RuCuAl3 [I4mm], (110) surface, 6.6 Å film by DFT (LDA) (remark: doubtful) → DOS within ~0.2 eV of EF 0.384 states/eV per atom
MoZrTi2Se8 [C2/m, monoclinic] by rVV10 → DOS within ~0.4 eV of EF 0.473 states/eV per atom, isotropic shear modulus μ (Hill approximation) 21.94 GPa, VRH-averaged elastic modulus E 54.57 GPa, maximum local spin moment 1.157 Bohr magnetons, ν (Hill average) 0.243
Sn4Ti6Y [R-3m, rhombohedral], (10-11) slab, 4.8 Å thick film by DFT-PBEsol → surface energy γ 1.62 J/m^2
IrV7 [Im-3m, cubic] by DFT-HSE06 → calculated electronic band gap 0.00 eV
Ba2PbB6O12 [R-3], La substituting for Ba, 1 in 4 by r²SCAN+rVV10 → energy of substitution 0.86 eV
In3CuRh2La3 [P-62m, hexagonal] by DFT-PBEsol → C33 133.0 GPa, C44 45.96 GPa, ν (Hill average) 0.320, longitudinal wave velocity of the polycrystalline aggregate 4.000 km/s, transverse elastic wave velocity in the polycrystal 2.059 km/s, θD from the mean sound velocity 243.8 K
TlKTe2 [I4/mcm, tetragonal] by DFT-PBEsol → calculated electronic band gap 0.00 eV
HgAlBSnO6 [R3, rhombohedral] by DFT (LDA) (remark: doubtful: it includes the strain energy of another functional's geometry) → heat of formation -2.00 eV per atom
CrMoNb2N4 [C2/m, monoclinic], Cr_Nb^0, supercell size: 32 atoms by DFT-HSE06 → DOS within ~0.4 eV of EF 0.161 states/eV per atom, spin polarisation of the electronic states near the Fermi level 20.32 %, M_tot per cell 1.053 Bohr magnetons, maximum local spin moment 2.584 Bohr magnetons
Cu2GeS3 [Imm2], Na substituting for Cu, 25% Na by DFT-HSE06 → DOS within ~0.4 eV of EF 0.008 states/eV per atom
MoN (molybdenum mononitride) [P3m1, trigonal], vanadium atom occupying a Mo lattice site, site fraction 1/18 by GAM → DOS within ~0.4 eV of EF 0.579 states/eV per atom
PdRh8 [I4/mmm, tetragonal] by HISS → DOS within ~0.4 eV of EF 0.890 states/eV per atom
SnRhZrLi [F-43m, cubic] by PET-OMAD-S (machine-learned potential) → compression modulus 126 GPa
IrSrSi [P4/nmm, tetragonal], (100) slab, 8.2 Å thick film by HSEsol → work function 3.34 eV
IrYSi [Pnma, orthorhombic], Hf_Y, 25% Hf-doped by vdW-DF3-opt1 → DOS within ~0.4 eV of EF 0.442 states/eV per atom
In3Ti4Hf2 [C2/m, monoclinic], (100) slab, 20.7 Å thick film by DFT-PBEsol → calculated electronic band gap 0.00 eV